First-principles data

crystal; space group; theory; formation energy per atom [eV/atom]
Mg2IrGa3; R-3m; DFT-r2SCAN; -0.35
rhombohedral NiMgAs; R-3m, rhombohedral; DFT-r2SCAN; -0.49
tetragonal Au12Ca; I4/mmm, tetragonal; DFT-r2SCAN; -0.18
Zr4ZnP; P4/mcc; DFT-r2SCAN; -0.68
monoclinic NiKRbBr4; P21/m, monoclinic; r2SCAN+U+rVV10; -1.38
tetragonal MoTi4Ge3; I4/mcm, tetragonal; DFT-r2SCAN; -0.66
tetragonal CuAgTl2Cl6; I4/mmm, tetragonal; r2SCAN+U+rVV10; -0.86
orthorhombic Co4GeB; Pnma, orthorhombic; DFT-r2SCAN; -0.05
Ni5Pt; C2/m; DFT-r2SCAN; -0.05
Sr2Rh2Cu; Immm; DFT-r2SCAN; -0.22
tetragonal KMoO5PCl; P4/nmm, tetragonal; r2SCAN+U; -2.25
WNi6Ir; Fmmm; DFT-r2SCAN; 0.00
La3Y2NbN6; C2/m; DFT-r2SCAN; -1.59
SrAg2GeSe2S2; C2; DFT-r2SCAN; -0.83
orthorhombic CrTaB3; Cmcm, orthorhombic; DFT-r2SCAN; -0.60
EuDyCuS3; Pnma; DFT-r2SCAN; -1.94
NiRhPtGa; I-4m2; DFT-r2SCAN; -0.43
tetragonal AuPt2Ti3; P4/mmm, tetragonal; DFT-r2SCAN; -0.80
monoclinic Tl12O5Se; C2/m, monoclinic; r2SCAN+rVV10; -0.61
rhombohedral UPaLi2O6; R-3, rhombohedral; DFT-r2SCAN; -3.28
cubic CoFe7; Im-3m, cubic; DFT-r2SCAN; -0.06
tetragonal RuNiCaP2; I-4m2, tetragonal; DFT-r2SCAN; -0.89
tetragonal PtEuGe3; I4mm, tetragonal; DFT-r2SCAN; -0.69
orthorhombic CdK2Te2; Ibam, orthorhombic; r2SCAN+rVV10; -1.02